Calculated properties

Crystal, Space group, Case, Functional, Result
ZnCa2O2Cl2, "I4/mmm, no. 139", pressurized to 10 GPa, GGA-PBEsol, volume strain ε_V -10.08 %
Mg5PbS2Se4, "Cm, no. 8", -, MACE-MPA-0 (machine-learned potential), atomic volume 27.8 Å³ per atom